Computed values

Task: estimate the rigid-ion Morse (force field) result for Cu2O (#224) (-1.5% [111] uniaxial strain).
Answer: strain energy Es 0.532 meV/atom and uniaxial stress σ (positive in tension) -0.882 GPa

Task: estimate the PET-OMAD-S+D3(BJ) (machine-learned potential) result for In4PAs3 (#35) (ε_biax = +3.6% in the (100) plane, all other strains zero).
Answer: strain energy Es 28.25 meV/atom and direction-averaged in-plane stress σip (positive for tension) 4.368 GPa

Task: estimate the PET-OMat-S (machine-learned potential) result for CsSn2Cl5 (I4/mcm) (-1% biaxial strain in the (001) plane).
Answer: strain energy Es 0.503 meV/atom and direction-averaged in-plane stress σip (positive for tension) -0.250 GPa

Task: estimate the PET-MAD-S 1.6 (machine-learned potential) result for Ga4As3P (#8) (ε_biax = -2% in the (001) plane).
Answer: strain energy Es 7.758 meV/atom and direction-averaged in-plane stress σip (positive for tension) -2.849 GPa

Q: What does PET-OMat-S (machine-learned potential) give for MgZnO2 (#115) (ε_biax = -2.4% in the (110) plane, all other strains zero)?
A: The strain energy Es is 11.88 meV/atom and the direction-averaged in-plane stress σip (positive for tension) is -6.758 GPa.

Task: estimate the DFT-PBEsol result for a two-dimensional crystal of As2Se3 (+2.4% uniaxial strain along the shortest lattice vector).
Answer: strain energy Es 3.601 meV/atom and uniaxial membrane stress (negative in compression) 1.400 N/m

Q: What does GFN1-xTB (tight binding) give for Ge3Sn (P-3m1) (-1.6% biaxial strain in the (0001) plane)?
A: The strain energy Es is 4.168 meV/atom and the direction-averaged in-plane stress σip (positive for tension) is -1.671 GPa.

Q: What does PET-MAD-S 1.6 (machine-learned potential) give for low quartz (SiO2) (uniaxial strain ∥ [11-20]: +2%, transverse dimensions constant)?
A: The strain energy Es is 1.394 meV/atom and the uniaxial stress σ (positive in tension) is 1.791 GPa.

Q: What does DFT-r2SCAN give for Nb3Au (#223) (-1% [111] uniaxial strain)?
A: The strain energy Es is 0.637 meV/atom and the uniaxial stress σ (positive in tension) is -1.230 GPa.

Task: estimate the DFT-PBEsol result for LuYO3 (P3m1) (-1% biaxial strain in the (0001) plane).
Answer: strain energy Es 2.689 meV/atom and direction-averaged in-plane stress σip (positive for tension) -3.267 GPa

Task: estimate the DFT-PBE result for HfZr3O8 (#121) (ε_biax = -1.6% in the (110) plane).
Answer: strain energy Es 5.124 meV/atom and direction-averaged in-plane stress σip (positive for tension) -4.385 GPa

Q: What does rev-vdW-DF2 give for In2S3 (R-3c) (-1% biaxial strain in the (10-10) plane)?
A: The strain energy Es is 1.395 meV/atom and the direction-averaged in-plane stress σip (positive for tension) is -0.982 GPa.

Task: estimate the SevenNet-l3i5 (machine-learned potential) result for a sheet of MoS2 (+1% uniaxial strain in its plane, at right angles to a shortest lattice vector).
Answer: strain energy Es 0.828 meV/atom and uniaxial membrane stress (negative in compression) 0.910 N/m

Q: What does DFT-PBEsol give for CdZnS2 (#160) (ε_biax = -0.5% in the (10-10) plane)?
A: The strain energy Es is 0.475 meV/atom and the direction-averaged in-plane stress σip (positive for tension) is -0.536 GPa.

Task: estimate the CHGNet 0.3.0 (machine-learned potential) result for InGa2As3 (#119) (ε_biax = +0.8% in the (001) plane).
Answer: strain energy Es 0.273 meV/atom and direction-averaged in-plane stress σip (positive for tension) 0.197 GPa

Task: estimate the MACE-MPA-0 (machine-learned potential) result for PbTiO3 (R3m) (+2% uniaxial strain along [0001], other dimensions held).
Answer: strain energy Es 2.695 meV/atom and uniaxial stress σ (positive in tension) 3.228 GPa